{"compound": "Pd(111) with adsorbed RuO4 and no other surface species or termination layer", "system": "coverage 0.95 per nm², intact", "method": "rev-vdW-DF2", "shortest bond from adsorbate O to surface Pd [angstrom]": 2.05}